Simulation summary

At the r2SCAN+U level, Cu9O2(SeO3)4Cl6 (space group P1) shows a mean Bader charge on copper atoms of 1.21 e, a mean Bader charge on selenium atoms of 2.11 e, a mean Bader charge on chlorine atoms of -0.61 e and a mean Bader charge on oxygen atoms of -1.12 e.
At the r2SCAN+rVV10 level, Cs2Rb3LiI6 (space group C2/m) shows a convex hull distance ΔE_hull of 71 meV/atom, a cohesive energy per atom of 2.82 eV/atom, a ρ_calc of 3.74 g/cm3 and a formation energy with SOC of -1.606 eV/atom.
According to r2SCAN+rVV10, NH4Zn(NH3)PO4 (space group P2_1/c) has a per-atom electron population of the occupied Zn(3d) states of 9.9, a VBM-referenced center of mass of the occupied Zn 3d partial DOS of -3.83 eV, a per-atom electron population of the occupied P(3p) states of 1.1, a VBM-referenced center of mass of the occupied P 3p partial DOS of -4.65 eV, a per-atom electron population of the occupied O(2p) states of 5.1 and a VBM-referenced center of mass of the occupied O 2p partial DOS of -2.47 eV.
At the DFT (r2SCAN) level, CaNi6P4 (space group P-6m2) shows an elastic constant C11 of 265 GPa, an elastic constant C12 of 133 GPa, an elastic constant C13 of 123 GPa, an elastic constant C33 of 278 GPa and an elastic constant C44 of 68.5 GPa.
At the r2SCAN+rVV10 level, C24H22K2O12P4 (space group P-1) shows a calculated direct gap Eg^dir of 3.27 eV.
According to hybrid DFT (HSE06), Na2SrUBr8 (space group P2/m) has a calculated direct gap Eg^dir of 2.97 eV.
At the DFT (r2SCAN) level, Zr7Rh3 (space group P6_3mc) shows a real relative permittivity (n² − k²) at 633 nm of -3.4 and an ε″(633 nm) of 23.
At the DFT (r2SCAN) level, La2Ni3RuSb4 (space group P-4m2) shows an average volume per atom of 20.6 Å³ per atom.
According to r2SCAN+rVV10, Rb5YO4 (space group Pmmn) has a mh* (∥ a) of 2.7 m_0, a mh* (∥ b) of 7.8 m_0 and a mh* (∥ c) of 9.1 m_0.
At the DFT (r2SCAN) level, Ca2HfPt4Ga3 (space group P-4m2) shows a formation energy of -0.97 eV/atom.
According to DFT (r2SCAN), ZrTi3Ru4 (space group Pmmm) has a bare Drude plasma energy of 4.67 eV, a lowest bare plasma energy over all polarisations of 4.46 eV, a lowest plasmon energy of 11.19 eV, a solar absorptivity of the opaque material of 44 %, a daylight transmittance of a 10 nm film of 12 % and a spectral width of the hyperbolic regime of 0.00 eV.
According to r2SCAN+rVV10, gray arsenic has a Pugh ratio (K/G) of 1.51, a vl of 3.79 km s⁻¹, a shear wave velocity of 2.25 km s⁻¹, an average sound velocity of 2.49 km s⁻¹, a Debye temperature θD of 265 K and an amorphous limit of the lattice thermal conductivity of 0.59 W/m-K. Experimentally, it has a Debye temperature of 275 K.
At the DFT (r2SCAN) level, NaPrP2S6 (space group P2_1/c) shows a hole effective mass mh* at 11° from the (001) normal of 1.9 m_0, an effective mass of holes at 11° to the a-axis of 2.5 m_0 and a mh* (∥ b) of 3.7 m_0.
According to DFT (r2SCAN), Ti4Mn3Au (space group P4/mmm) has a total ms (with SOC) of 1.59 μB per formula unit.
At the DFT (r2SCAN) level, Eu2BiInO7 (space group Imma) shows a formation energy of -2.22 eV/atom.
According to r2SCAN shifted to the HSE06 gap, LiSr2Fe2N3 (space group C2/c) has a calculated absorption onset relative to the band gap of 0.24 eV, a direct optical absorption onset E_onset at 10 μm⁻¹ of 2.05 eV, a direct absorption coefficient at 589 nm of 11 per μm and a theoretical maximum power conversion efficiency of a 0.5 μm thick solar cell from direct absorption of 24.4 %.